Simulation summary

We ran harmonic transition-state theory on r²SCAN+rVV10//rev-vdW-DF2 on the conversion of C6H6* and O* to OH* and cyclic CCHCHCHCHCH* on ruthenium (10-11) (remark: the same calculation in rev-vdW-DF2 missed its lab check on barriers) and found that its log10 of the forward rate coefficient in s⁻¹ per surface site at 200 °C, for unit coverages of the reactants is -2.6, its log10 of the forward rate coefficient in s⁻¹ per surface site at 300 °C, for unit coverages of the reactants is 0.1, its log10 of the forward rate coefficient in s⁻¹ per surface site at 400 °C, for unit coverages of the reactants is 2.1 and its log10 of the reverse rate constant in s⁻¹ at 300 °C, per site at unit coverages is 4.1.
We ran rev-vdW-DF2//r²SCAN+rVV10 on the reaction O-H* + MoCl5 → O-MoCl4* + HCl at a full inhibitor layer of methanesulfonic acid (bound by MeSO3H + OH* → CH3SO3* + H2O; 3.4 per nm²), less one molecule per cell, on amorphous SiO2 with 4.1 OH per nm² (1.45 nm² cell) (remark: not checked against measurements; one patch of a glass that a learned potential made; the slab has a lower form) and found that its reaction energy from the separated reactants to the adsorbed products is 0.78 eV.
We ran DFT (r2SCAN) on an O atom (bonded to 2 In and 1 Ga; 3.53 Å from the defect) at interstitial H (charge +1; as a hydroxyl; nearest metals Zn at 2.4 Å, Ga at 2.4 Å, In at 2.7 Å, Zn at 3.1 Å and In at 3.1 Å) in amorphous In-Ga-Zn-O (In:Ga:Zn = 1:3:2) (remark: such values missed their lab check; a learned potential made the glass) and found that its ¹⁷O C_Q is 5.20 MHz and its EFG asymmetry parameter η is 0.34.
We ran RPBE-D3//r²SCAN+rVV10 on SiH2Cl2 adsorbed on amorphous InGaZnO4 with 6.9 OH per nm² (coverage 0.86 per nm², intact) (remark: not checked against measurements; one small patch, and a learned potential made the glass; the surface is metastable, as it has a lower form; at best metastable, as a reacted form is lower in r2SCAN+rVV10) and found that its adsorption energy, defined as E(adsorbate/surface) − E(surface) − E(free adsorbate) is -0.74 eV.
We ran HISS on N_O + F near the interface of amorphous Al2O3 on amorphous InGaZnO4 (0.2 Å into the a-InGaZnO4 from interface 1) (remark: one site in one model; a metastable level in HSE06; the glass itself may hold the carrier; includes a wider rearrangement of the stack; its depth differs with its charge; the same calculation in HSE06 missed its lab check) and found that its +3/+2 CTL referenced to the VBM of amorphous InGaZnO4 is 2.70 eV.
When Cu interstitial in a-Y2O3 (E_F − E_VBM = E_g/2) is calculated with r²SCAN+rVV10 on r²SCAN geometries (remark: not checked against measurements; a learned potential made the glass), the most stable charge state is 1 e.
When nickel in an interstitial position (Ni_i) in 2H-tungsten(IV) selenide (each chemical potential set to the energy per atom of the pure element) is calculated with rev-vdW-DF2 with HSE06 band edges (remark: a lower state may be missing; not checked against measurements), the formation energy with the Fermi level at midgap is 1.12 eV and the lowest-formation-energy charge state at midgap is 0.00 e.
When a free-standing 0.55 nm diameter [100] nanowire of cubic trimolybdenum silicide (Mo3Si) (space group #223) (Mo6Si2 per period, 8 atoms in total) is calculated with PBEsol on rescaled r²SCAN geometries (remark: this method missed its lab check on elements' work functions), the work function Φ is 4.29 eV.